With r2SCAN+rVV10 shifted to the HSE06 gap, we obtain for Rb2KSbSe4 (I-42m, #121) a long-wavelength refractive index of 2.16, an ε_∞ of 4.64, a real part of the complex refractive index at 589 nm of 2.32, a static electronic birefringence of 0.011, a double refraction for 589 nm light of 0.014 and a photon energy hν at the 1 per micron onset of direct absorption of 2.85 eV.

With DFT-r2SCAN, we obtain for SrEuAmNbO6 (P-1, #2) a Eu-site μ_spin magnitude (incl. SOC) of 6.52 Bohr magnetons, an Am-site μ_spin magnitude (incl. SOC) of 5.27 Bohr magnetons and a total m_s (with SOC) of 12.80 μB per formula unit.

With DFT-r2SCAN, we obtain for LaRh3Ge2 (Imma, #74) a closest Rh–Ge contact distance of 2.47 Å and a closest La–Rh contact distance of 3.18 Å.

With DFT-r2SCAN, we obtain for Sr2InSn (P21/m) a Bader volume averaged over Sr sites of 23.2 Å^3, a Bader volume averaged over In sites of 46.1 Å^3 and a Bader volume averaged over Sn sites of 49.9 Å^3.

With DFT-r2SCAN, we obtain for Sr2Ni5Sn4 (C2/m, #12) a DOS at E_F with SOC of 0.47 per eV per atom.

Calculations on C8H7FO2 (P21/c, #14) with r2SCAN+rVV10 yield an electron density-of-states effective mass of 8.0 m_e, a N_c at 300 K of 5.6e+20 per cm³, a CB1–CB2 separation of 0.00 eV, an effective mass of a hole (m*_h) of 2.4 m_e, a valence-band density-of-states effective mass of 3.4 m_e and a VB effective density of states at 300 K of 1.6e+20 per cm³.

Calculations on Fe2TiGa (Fm-3m, #225) with DFT-r2SCAN yield a crystal density of 7.19 g cm⁻³.

Calculations on CaRh2Ga5 (Immm) with DFT-r2SCAN yield a width of the photon-energy range with hyperbolic dispersion of 0.00 eV and an avg. Im ε_inter for λ from 800 to 2500 nm of 37.